Simulation summary

r2SCAN meta-GGA gives tetragonal HfCo₂B₂ [I4/mmm, no. 139] an average QTAIM charge of Hf of 1.87 e, an average QTAIM charge of Co of -0.26 e and an average QTAIM charge of B of -0.67 e.

r2SCAN+rVV10 predicts that triclinic YPSe₂S₂ [P1̄, no. 2] has a mh* at 20° from [011] of 1.0 m_0, a mh* at 14° from [111̄] of 1.5 m_0 and a mh* at 20° from [101] of 3.5 m_0.

r2SCAN meta-GGA gives TlAcF4 [I41/amd] a nearest-neighbour bond length d(Ac–F) of 2.53 angstrom and a nearest-neighbour bond length d(Tl–F) of 2.82 angstrom.

r2SCAN meta-GGA gives monoclinic In₄P₆N₁₂S [Cm, no. 8] a per-atom electron population of the occupied N(2p) states of 4.1, a VBM-referenced center of mass of the occupied N 2p partial DOS of -5.55 eV, a per-atom electron population of the occupied S(3p) states of 4.6 and a VBM-referenced center of mass of the occupied S 3p partial DOS of -3.76 eV.